First-principles data

Q: What does DD-r2SCAN give for a defect pair of interstitial Cu and Mg on the Hf site in monoclinic hafnium oxide (lowest-energy configuration for each charge state) (remark: not checked against measurements)?
A: The lowest principal value of the elastic dipole (positive if it expands the crystal) (charge -1, Fermi level at the valence band top) is 2.4 eV, the middle principal value of the elastic dipole (positive if it expands the crystal) (charge -1, Fermi level at the valence band top) is 5.4 eV and the highest principal value of the elastic dipole (positive if it expands the crystal) (charge -1, Fermi level at the valence band top) is 10.6 eV.